LiCu2TaSe4 in P-42m
functional: r²SCAN+rVV10
formation enthalpy: -0.75 eV per atom

CuTi2O5 in C2/c
functional: r²SCAN+U
formation enthalpy: -2.62 eV per atom

Sr₂(CN₂)Cl₂ in C2/m, No. 12
functional: r²SCAN+rVV10
formation enthalpy: -1.87 eV per atom

RbSbTe₂ in R-3m, No. 166
functional: r²SCAN+rVV10
formation enthalpy: -0.61 eV per atom

Y₄Zr₃O₁₂ in P-1, No. 2
functional: r2SCAN
formation enthalpy: -3.84 eV per atom

YNi₄B in P6/mmm, No. 191
functional: r2SCAN
formation enthalpy: -0.46 eV per atom

Mg₂Ti₅C₃ in R-3m, No. 166
functional: r2SCAN
formation enthalpy: -0.65 eV per atom

Mg4TeS3 in Pm-3m
functional: r2SCAN
formation enthalpy: -1.38 eV per atom